Formula	System	Method	Remark	Reaction energy ΔE for taking up the ligand [eV]
F-covered monoclinic ZrO$_{2}$($\bar{1}$11), 18.0 F atoms/nm²	reaction Zr(OCH3)3* + F* + Si(CH3)3(OCH3)(g) → Zr(OCH3)4* + SiF(CH3)3(g) at a top Zr atom (originally bonded to 6 F; already out on the surface, 6.4 Å from its lattice site), in a rebuilt form of the surface, 1.33 nm² cell	RPBE//r²SCAN+rVV10	not checked against measurements; includes a rearrangement of the surface; the surface has many rebuilt forms, and lower ones may exist; the surface is metastable, as it has a lower form	-1.37
SnF$_{4}$(001) surface	reaction Sn(NH2)2* + F* + NH3(g) → Sn(NH2)3* + HF(g) at a top Sn atom (originally bonded to 6 F), 1.65 nm² cell	ωB97M-V//r²SCAN+rVV10	not checked against measurements	0.09
HfF$_{4}$($\bar{1}$11) surface	reaction Hf(OCH3)2* + F* + Si(CH3)3(OCH3)(g) → Hf(OCH3)3* + SiF(CH3)3(g) at a top Hf atom (originally bonded to 6 F), 1.78 nm² cell	rev-vdW-DF2//r²SCAN+rVV10	not checked against measurements; a state may be metastable	-0.24